[r2SCAN on HSE06 geometries] HfO₂ (Pca2₁), Ti dopant on a Hf site (Ti_Hf), charge +1, spin 1/2, about C1 symmetry, nucleus: O with 3 Hf at 2.05 to 2.16 Å, 2.73 Å from the atom with the most spin (remark: a lower, rearranged state exists; the electron may be partly the host's own): e²qQ/h for ¹⁷O = 0.81 MHz, N↑ − N↓ in the atom's Voronoi cell = 0.049 electrons